HSE06 on r2SCAN+rVV10 geometries run on freestanding Hf₀.₅Zr₀.₅O₂ membrane with (101) faces and 6 cation layers, derived from the polar oIII polymorph (Pca2_1), [001] polar axis, Hf and Zr on alternating atomic planes, adsorption of 3 H₂O per face plus transfer of 1 H⁺ from the positive to the negative face in each 37 Å² cell (remark: not checked against measurements; sensitive to the arrangement of H; the k-mesh can miss a band edge) finished: electron affinity of the P+ face measured from the bulk EC = 1.97 eV, bulk-based EA of the negatively polarized surface = 0.57 eV
one-shot HSE06 on r2SCAN+rVV10 orbitals and geometries run on substrate-free ZrO₂ film 6 cation layers thick, cut parallel to the (010) plane of the antipolar Pbca crystal, hkl for a 10.1 × 5.3 × 5.1 Å cell, ε_biax = +1.5%, bare (remark: not checked against measurements; the k-mesh can miss a band edge) finished: electron affinity from the bulk CBM, averaged over both surfaces = 4.08 eV
r2SCAN+rVV10 run on substrate-free HfO₂ film 16 cation layers thick, cut parallel to the (112) plane of the tetragonal P42/nmc crystal, indexed with a = 3.6 Å, b = 3.6 Å, c = 5.2 Å, no adsorbates, symmetry imposed (remark: not checked against measurements; keeps its phase only while its symmetry is held; the k-mesh can miss a band edge) finished: electron affinity from the bulk CBM, averaged over both surfaces = 0.96 eV